r2SCAN+D3(BJ) gives a sheet of LiH2N in C2/c (1 layer) a hole mass (harmonic mean over directions) of 1.145 m_e. DFT-r2SCAN gives Ba3 Bi4 Ca4 S2 Sr1 in Amm2 (remark: doubtful) a hole mass (harmonic mean over directions) of 0.468 m_e.